First-principles data

compound  case  functional  remark  result
reaction MoO2I2(g) + 2/3 NH3(g) → Mo(s) + 1/3 N2(g) + O2(g) + 2 HI(g)  -  optB88-vdW//rev-vdW-DF2  this method missed its lab check, putting depositions too far uphill  ZPE-uncorrected reaction energy (electronic energies only) 6.20 eV; ΔG at 200 °C with each gas at 1 bar 4.92 eV; ΔG at 300 °C with each gas at 1 bar 4.71 eV; ΔG at 400 °C with each gas at 1 bar 4.49 eV
•Si≡Si3 defect near the HfO2/Si(001) interface  top interface HfO2/Si(001), no. 1, 0.6 Å on the Si side  hybrid DFT (HSE06)  one site in one model; a nearby site is lower; a lower state of another sort isn't counted; this method failed its lab check  effective correlation energy U_eff at charge state 0 0.80 eV